Simulation summary

Cs2PbCl6 (P-3m1)
functional: OFR2
remark: doubtful
hole mass (harmonic mean over directions): 3.188 m_e

TaVRh6 (P4/mmm), Hf incorporated on the Ta sublattice, on 1 of 4 sublattice sites
functional: TM
density of states within about 0.4 eV of the Fermi level: 0.646 states/eV per atom

Y2CoAl4Ge2, thin (001)-oriented layer, thickness ≈ 10 Å, indices referred to the ordered cell, La substituted for the outermost Y
functional: DFT (LDA)
density of states within about 0.2 eV of the Fermi level: 0.620 states/eV per atom

Zr2CoPd3Ge3 (Amm2)
functional: hybrid DFT (HSE06)
formation energy: -0.64 eV/atom

Ni3PdAu2Zn2 (Fmmm)
functional: DFT (r2SCAN)
remark: doubtful: the cell and its end members may not have kept one structure
energy of mixing from Ni2AuZn and Pd2AuZn in the P4/mmm structure: 22.25 meV/atom

Y2ZrO5 (C2/c), N incorporated on the O sublattice (site 3 of 3), on 1 of 20 sublattice sites
functional: DFT (LDA)
net spin moment of the cell: 1 μB
largest spin moment on one atom: 0.491 μB

Cd3HgS4 (Amm2)
functional: PET-OMat-S (machine-learned potential)
bulk modulus: 52 GPa

skutterudite iridium triphosphide, As incorporated on the P sublattice, on 1 of 24 sublattice sites
functional: r2SCAN+rVV10+SOC
calculated widest gap near the Fermi level: 0.355 eV
calculated gap between filled and empty levels: 0.355 eV

La2GeI2, Br incorporated on the I sublattice in a sheet, on 1 of 14 sublattice sites
functional: hybrid DFT (HSE06)
remark: doubtful: it includes the strain energy of another functional's geometry
substitution energy: -0.53 eV

Cu9SbAs2S12 (I-42m), P substituting for As, 1 in 4
functional: r2SCAN+SOC
remark: doubtful: it includes the strain energy of another functional's geometry
substitution energy: -0.54 eV

Ta2Mo2CN (P-3m1), (11-20) facet, film thickness 9.3 Å
functional: hybrid DFT (HSE06)
density of states within about 0.2 eV of the Fermi level: 0.417 states/eV per atom

Hf4NbC2N3 (Cm), H incorporated on the C sublattice (site 1 of 2), on 1 of 6 sublattice sites
functional: hybrid DFT (HSE06)
substitution energy: 1.68 eV